Computed values

compound  case  functional  remark  ¹⁷O C_Q [MHz]  asymmetry ηQ of the quadrupole coupling tensor
a-InGaZnO4 model prepared by cooling at 270 K/ps  O atom (neighbours Zn at 1.98 Å (which has 4 O), Zn at 1.99 Å (5 O), In at 2.04 Å (4 O), Zn at 2.18 Å (4 O); 3.21 Å from the defect) at an O vacancy (charge +2; the missing O was bonded to 2 In and 1 Ga; nearest metals Ga at 1.9 Å, In at 2.4 Å, In at 2.6 Å, Ga at 3.5 Å and Ga at 3.5 Å)  r2SCAN  such values missed their lab check; a learned potential made the glass  -3.80  0.73